Computed values

Within DFT-PBEsol, Pb2MgS2Se [P3m1, No. 156] (cell parameters taken from Pb2CdS2Se) is found to have a minimum optical phonon frequency ω_min at the Γ point (imaginary modes negative) of 46.13 cm⁻¹.